compound; symmetry; theory; remark; ΔH_f [eV atom⁻¹]
Ti5Ir; P4/mmm; PET-OMat-S (machine-learned potential); -; -0.31
MgY2Ag; P4/mmm; GGA-PBEsol; -; -0.21
NbMo3C2N2; No. 164; r²SCAN; -; -0.43
Mg2Ru3In; No. 65; optB88-vdW; doubtful: it includes the strain energy of another functional's geometry; 0.15
BeCu2GeS4; No. 121; HSE; -; -0.60
anti-Ruddlesden-Popper Sr4Sb2O; -; MACE-MPA-0 (machine-learned potential); -; -1.62
FeRuCuAl3; I4/mmm; HSE; -; -0.36
Ba2CaAl; No. 123; MACE-MPA-0 (machine-learned potential); -; -0.03